Computed values

formula	space group	system	functional	remark	result
monoclinic hafnia	-	Zr dopant on a Hf site (Zr$_\text{Hf}$), neutral	HSE06 (partly with r²SCAN force constants) + T-matrix	not checked against measurements; the host's anharmonic force constants fit less well than usual	resonance frequency for phonon scattering 8.2 THz
Zn-doped GaAs (F-43m, 3.4×10²⁰ cm⁻³, 1.56% of Ga sites substituted)	-	periodic array of neutral dopants, at the undoped r2SCAN lattice, no spin-orbit coupling	DFT (r2SCAN)	not checked against measurements	band velocity at E$_{F}$ normalised to the undoped value after correction for band folding by the dopant array 0.98; band-unfolding weight on the Fermi surface 95 %; relative Zn weight in the band's Fermi-surface states 1.5 %; projected weight of the undoped band on the atom to be replaced, at the Fermi surface 0.4 %
gas-phase dissociative electron attachment e⁻ + PCl2(NHMe) → PCl2⁻ + NHMe	-	-	r²SCAN-D4//ωB97X-D3(BJ)	not checked against measurements	0 K thermochemical threshold energy 1.61 eV
elementary step BF$_{3}$* + * → BF$_{2}$* + F* on Ir(111)	-	-	harmonic transition-state theory on r²SCAN+rVV10//rev-vdW-DF2	the same calculation in rev-vdW-DF2 missed its lab check on barriers	lg(k$_{fwd}$/s⁻¹) at 200 °C 4.2; lg(k$_{fwd}$/s⁻¹) at 300 °C 5.4; lg(k$_{fwd}$/s⁻¹) at 400 °C 6.3; lg(k$_{rev}$/s⁻¹) at 300 °C, site-normalised, unit coverages 12.3; log10 of the reaction probability per incident gas molecule at 300 °C -6.6
Si$_{0.5}$Ge$_{0.5}$(100) with OH and H coadsorbed at the Si and Ge sites, respectively, of every dimer, on alternate sides of the row	-	Mo atom (in Cl2HMoO2; bonded to 2 O, H and 2 Cl, and to Ge of the surface) of reacted MoO2Cl2 (split into Cl2MoO (on Ge and H) and O (on Ge and Si)), coverage 0.82 per nm²	r²SCAN on r²SCAN+rVV10 geometries	one random arrangement of the alloy; other products may be lower	ground-state partial charge on Mo from Bader analysis 1.88 e
the reaction CH3N(CH2)NH2* + O* → CH3N(CH)NH2* + OH* on W(110)	-	-	optB88-vdW//rev-vdW-DF2	not checked against measurements	ΔE$_{rxn}$ (species adsorbed separately) 0.61 eV
gaseous Co(CO)2(NO)(N2)	-	name: dicarbonyl(dinitrogen)(nitrosyl)cobalt	PBE0-D3(BJ)//ωB97X-D3(BJ)	-	ionisation energy (vertical) 8.07 eV
low-density a-InGaZnO$_{4}$ (ρ = 5.24 g/cm³)	-	O atom (neighbours Ga at 1.88 Å (which has 3 O), Ga at 1.88 Å (4 O), Zn at 2.08 Å (4 O), Zn at 2.34 Å (4 O); 2.84 Å from the defect) at an O vacancy holding one H (charge +1; as H on metal; the missing O was bonded to 1 In, 1 Ga and 1 Zn; nearest metals Ga at 1.5 Å, Zn at 2.4 Å, In at 3.3 Å, Zn at 3.4 Å and Zn at 3.4 Å)	r²SCAN ΔSCF	not checked against measurements; a learned potential made the glass; without the cell's charged background, about 0.2 eV higher per unit of positive charge	ΔE$_{B}$(O 1s) with respect to the pristine-film O average 0.69 eV
F + Xe system (two neutral atoms in free space)	-	lowest electronic state found, head-on collision, by centre-of-mass energy	scalar-relativistic LDA	not checked against measurements	closest-approach distance at 1 eV 1.692 Å; closest-approach distance at 3 eV 1.580 Å; closest-approach distance at 10 eV 1.389 Å; closest-approach distance at 30 eV 1.184 Å; closest-approach distance at 100 eV 0.949 Å; closest-approach distance at 300 eV 0.721 Å
adsorbate-free Ru (0001) facet	-	surface Ru atom (bonded to H and 9 Ru, and to As of the adsorbate; 0.1 Å above the adsorbate-free surface's top heavy atom; one of 3 alike) beside reacted AsH3 (split into As (on Ru) and 3 × H (on Ru)), coverage 0.99 per nm²	r²SCAN on r²SCAN+rVV10 geometries	other products may be lower	ground-state partial charge on Ru from Bader analysis 0.00 e; net Bader charge of the core-ionized ruthenium atom, core-hole charge included -0.30 e
Si(110) covered with hydrogen except at the reacting site	-	band of the Ge-Si stretch of SiH2 bonded to Cl and Ge (mixed with the motion of the slab's own bonds; one mode per cell) at the reacting site before the step SiH2Cl* → SiH* + HCl(g) (at two bonded surface atoms (Ge-SiH2Cl and Ge-H)), 1.3 nm² cell	r²SCAN+rVV10	less sure, as it couples to atoms that were held	harmonic vibrational frequency 338 cm-1; harmonic vibrational frequency upon H-to-D isotopic substitution 326 cm-1
freestanding (100)-oriented Hf$_{0.5}$Zr$_{0.5}$O$_{2}$ thin film 6 cation layers thick, cut from the ferroelectric orthorhombic Pca2_1 phase	-	polar axis c, Hf and Zr in alternate planes, with 1 NH3 taken up on each face per 26 Å² cell	r²SCAN+rVV10	not checked against measurements; sensitive to the arrangement of H; the k-mesh can miss a band edge	E$_{ea}$ relative to the bulk conduction-band edge (positively polarised face) 2.10 eV; depth of the bulk conduction band minimum below the vacuum level of the negative polar face 2.33 eV
α-quartz SiO2	P3221	B on Si's site next to P on Si's site, charge -1, spin 1/2, about C1 symmetry, nucleus: Si with 4 O at 1.60 to 1.63 Å, 3.13 Å from the atom with the most spin	r²SCAN on HSE06 geometries	this charge is never the stable one	∫(ρ↑ − ρ↓) dV over the atom's Voronoi cell 0.009 electrons
the aqueous cleavage of the Si-C bond of Si(CH2SiH3)2(OH)-CH2SiH3 (a cluster model of SiC or SiCO) by acid hydrolysis with H3O⁺	-	3 further explicit waters, etchant at 1 mol/L, dissociative path	ωB97M-V/SMD//B3LYP-D4	this method missed its lab check; probably too high, as the hydronium must stay beside the bond	ΔG of the reactant complex vs. separated reactants (25 °C) 25.3 kJ mol⁻¹; free energy of TS1 (H transfer) relative to isolated reactants at 25 °C 156.3 kJ mol⁻¹; free energy at 25 °C of the 1st intermediate, before bond scission, taking the separated reactants as zero 130.2 kJ mol⁻¹; G$_{rel}$ of Int2 (bond cleaved without replacement, T = 25 °C, isolated reactants as zero) 122.5 kJ mol⁻¹; Gibbs energy of the third intermediate relative to the separated reactants (with the bond broken and nothing in its place, 25 °C) 113.2 kJ/mol; product-complex free energy at 25 °C, referenced to the free reactants -50.8 kJ mol⁻¹
SiClN(C(CH3)(NCH3))(CH3) adsorbed on Ru/Si-terminated CsCl-type RuSi(110)	-	-	rev-vdW-DF2	-	shortest N–Si bond length between adsorbate and surface 1.90 Å; shortest Si–Ru bond length between adsorbate and surface 2.34 Å; minimum Si-Si bond length between adsorbate and surface 2.78 Å; maximum C–N bond distance in the adsorbate 1.47 Å; internal C-C bond length of the adsorbate 1.50 Å; intra-adsorbate N–Si bond length 1.85 Å
reaction AlH(MeCp)* → AlH* + (MeCp)* on Al/Sc-terminated Al3Sc(111)	-	-	rev-vdW-DF2	-	TS Al···C distance (bond cleavage) 2.22 Å; ν‡ (magnitude of the imaginary frequency, fixed slab) 38 cm-1; net adsorbate charge at the transition state from Bader analysis -0.41 e; ZPE correction to E$_{a}$,fwd -0.06 eV